Computed values

Q: What does r2SCAN + SOC give for Hf2Cd (I4/mmm) (at the r2SCAN equilibrium geometry)?
A: The ρ₀λ product along a (constant mean free path approximation) is 15.9 ×10⁻¹⁶ Ω m², the resistivity–mean free path product for transport along c, constant-λ approximation is 22.5 ×10⁻¹⁶ Ω m² and the ρλ (constant λ, from direction-averaged σ) is 17.6 ×10⁻¹⁶ Ω m².